First-principles data

* clean molybdenum (110) surface, MoCl5 adsorbed on a full inhibitor layer of trimethoxy(propyl)silane (bound by Si(nPr)(OMe)3 → SiC5H13O2* + CH2O* + ½ H2; 2.0 per nm²), less one molecule per cell,, 1.54 nm² slab cell, gas phase at 10 Pa: transition-state theory on rev-vdW-DF2//r2SCAN+rVV10 (remark: not checked against measurements; its electronic state is in doubt; with estimated vibrations) log10 of the equilibrium fractional coverage by the intact molecule, ignoring reactions (400 °C) 0.0
* amorphous HfO2 with 6.7 OH per nm², bis(cyclopentadienyl)dimethylhafnium adsorbed on a full inhibitor layer of acetic acid (bound by AcOH + OH* → C2H3O2* + H2O; 6.7 per nm²), 1.19 nm² cell, gas at 10 Pa: transition-state theory on rev-vdW-DF2//r2SCAN+rVV10 (remark: not checked against measurements; one patch of a glass that a learned potential made; with estimated vibrations) log10 of the equilibrium fractional coverage by the intact molecule, ignoring reactions (250 °C) -7.9
* OH-terminated amorphous SiO2 (4.1 OH nm⁻²), tetrakis(dimethylamido)hafnium adsorbed on a full inhibitor layer of butylphosphonic acid (bound by BuPO3H2 + OH* → PC4H10O3* + H2O; 3.4 per nm²), less one molecule per cell,, 1.45 nm² slab cell, gas phase at 10 Pa: transition-state theory on optB88-vdW//r2SCAN+rVV10 (remark: not checked against measurements; one patch of a glass that a learned potential made; the slab has a lower form; with estimated vibrations) log10 of the equilibrium fractional coverage by the intact molecule, ignoring reactions (250 °C) -2.3
* clean tungsten (110) surface, bis(tert-butylimido)bis(dimethylamido)molybdenum adsorbed on a full inhibitor layer of ethanol (bound by EtOH → C2H5O* + ½ H2; 6.7 per nm²), less one molecule per cell,, 1.48 nm² slab cell, gas phase at 10 Pa: transition-state theory on r2SCAN+rVV10 (remark: not checked against measurements; the reference layer relaxed to a lower form; with estimated vibrations) log10 of the equilibrium fractional coverage by the intact molecule, ignoring reactions (250 °C) -8.4
* bare TiN(100), bis(cyclopentadienyl)ruthenium adsorbed on a full inhibitor layer of ethanol (bound by EtOH → C2H5O* + ½ H2; 6.7 per nm²), 1.78 nm² cell, gas at 10 Pa: transition-state theory on optB88-vdW//r2SCAN+rVV10 (remark: not checked against measurements; with estimated vibrations) log10 of the equilibrium fractional coverage by the intact molecule, ignoring reactions (250 °C) -7.3
* clean copper (111) surface, RuO4 adsorbed on a full inhibitor layer of pyridine (bound by pyridine → C5H4N* + ½ H2; 4.7 per nm²), 1.48 nm² slab cell, gas phase at 10 Pa: transition-state theory on r2SCAN+rVV10 (remark: not checked against measurements; the inhibitors move aside, over an unknown barrier; with estimated vibrations) log10 of the equilibrium fractional coverage by the intact molecule, ignoring reactions (250 °C) 0.0
* a-Si3N4 with an areal density of 4.3 per nm² for NH2 and 4.3 per nm² for NH, tricarbonyl(trimethylenemethane)ruthenium adsorbed on a full inhibitor layer of hexafluoroacetylacetone (enol) (bound by Hhfac + NH2* → C5HO2F6* + NH3; 1.7 per nm²), less one molecule per cell,, 1.16 nm² slab cell, gas phase at 10 Pa: transition-state theory on optB88-vdW//r2SCAN+rVV10 (remark: not checked against measurements; one patch of a glass that a learned potential made; the slab has a lower form; with estimated vibrations) log10 of the equilibrium fractional coverage by the intact molecule, ignoring reactions (250 °C) -5.4
* native oxide of molybdenum, modeled as amorphous MoO3 with 4.1 OH per nm², MoO2Cl2 adsorbed on a full inhibitor layer of butylphosphonic acid (bound by BuPO3H2 + OH* → PC4H10O3* + H2O; 3.4 per nm²), less one molecule per cell,, 1.46 nm² slab cell, gas phase at 10 Pa: transition-state theory on optB88-vdW//r2SCAN+rVV10 (remark: not checked against measurements; one patch of a glass that a learned potential made; the reference layer relaxed to a lower form; with estimated vibrations) log10 of the equilibrium fractional coverage by the intact molecule, ignoring reactions (400 °C) -8.2
* OH-terminated amorphous Al2O3 (7.2 OH nm⁻²), bis(tert-butylimido)bis(dimethylamido)molybdenum adsorbed on a full inhibitor layer of acetylacetone (enol) (bound by Hacac + OH* → C5H7O2* + H2O; 3.6 per nm²), less one molecule per cell,, 1.11 nm² slab cell, gas phase at 10 Pa: transition-state theory on rev-vdW-DF2//r2SCAN+rVV10 (remark: not checked against measurements; crowded by its periodic images; one patch of a glass that a learned potential made; the slab has a lower form; with estimated vibrations) log10 of the equilibrium fractional coverage by the intact molecule, ignoring reactions (250 °C) -7.8
* Cu2O(100) slab with 5.6 bridge-bonded OH per nm² (native Cu oxide model), tetrakis(dimethylamido)hafnium adsorbed on a full inhibitor layer of acetylacetone (enol) (bound by Hacac + OH* → C5H7O2* + H2O; 2.8 per nm²), 1.43 nm² slab cell, gas phase at 10 Pa: transition-state theory on rev-vdW-DF2//r2SCAN+rVV10 (remark: not checked against measurements; with estimated vibrations) log10 of the equilibrium fractional coverage by the intact molecule, ignoring reactions (250 °C) -11.2
* amorphous TiO2 with 4.1 OH per nm², tricarbonyl(trimethylenemethane)ruthenium adsorbed on a full inhibitor layer of 3-hexyne (bound by hexyne + H* → C6H11*; 2.7 per nm²), 1.46 nm² cell, gas at 10 Pa: transition-state theory on HSE06-D3(BJ)//r2SCAN+rVV10 (remark: not checked against measurements; one patch of a glass that a learned potential made; with estimated vibrations) log10 of the equilibrium fractional coverage by the intact molecule, ignoring reactions (250 °C) -9.6
* Si(100)-(2×1) surface with one OH and one H per dimer and all OH groups aligned on one side of the row, butanethiol adsorbed, 1.18 nm² slab cell, gas phase at 10 Pa: transition-state theory on optB88-vdW//r2SCAN+rVV10 (remark: not checked against measurements) log10 of the equilibrium fractional coverage by the intact molecule, ignoring reactions (250 °C) -7.0
* OH-terminated amorphous Ta2O5 (4.7 OH nm⁻²), bis(tert-butylimido)bis(dimethylamido)molybdenum adsorbed, 1.27 nm² slab cell, gas phase at 10 Pa: transition-state theory on HSE06-D3(BJ)//r2SCAN+rVV10 (remark: not checked against measurements; a lower, reacted state exists; crowded by its periodic images; one patch of a glass that a learned potential made; the slab has a lower form) log10 of the equilibrium fractional coverage by the intact molecule, ignoring reactions (250 °C) -0.1
* clean ruthenium (0001) surface, (cyclopentadienyl)tris(dimethylamido)hafnium adsorbed on a full inhibitor layer of isopropanol (bound by iPrOH → C3H7O* + ½ H2; 3.8 per nm²), less one molecule per cell,, 1.57 nm² slab cell, gas phase at 10 Pa: transition-state theory on r2SCAN+rVV10 (remark: not checked against measurements; with estimated vibrations) log10 of the equilibrium fractional coverage by the intact molecule, ignoring reactions (250 °C) -4.7
* OH-terminated amorphous InGaZnO4 (6.9 OH nm⁻²), MoO2Cl2 adsorbed on a full inhibitor layer of (dimethylamino)trimethylsilane (bound by SiMe3(NMe2) + H* → SiC3H9* + C2H7N; 3.4 per nm²), less one molecule per cell,, 1.16 nm² slab cell, gas phase at 10 Pa: transition-state theory on ωB97M-V//r2SCAN+rVV10 (remark: not checked against measurements; one patch of a glass that a learned potential made; the slab has a lower form; with estimated vibrations) log10 of the equilibrium fractional coverage by the intact molecule, ignoring reactions (400 °C) -3.4
* bare C54-TiSi2(001), tetrakis(tert-butoxo)hafnium adsorbed, 1.57 nm² cell, gas at 10 Pa: transition-state theory on r2SCAN+rVV10 (remark: not checked against measurements; the slab has a lower form) log10 of the equilibrium fractional coverage by the intact molecule, ignoring reactions (250 °C) 0.0
* m-ZrO2(-111) hydroxylated with 4.5 bridging OH nm⁻², bis(cyclopentadienyl)dihydridomolybdenum adsorbed, 1.33 nm² slab cell, gas phase at 10 Pa: transition-state theory on optB88-vdW//r2SCAN+rVV10 (remark: not checked against measurements; includes a rearrangement of the surface) log10 of the equilibrium fractional coverage by the intact molecule, ignoring reactions (250 °C) -4.0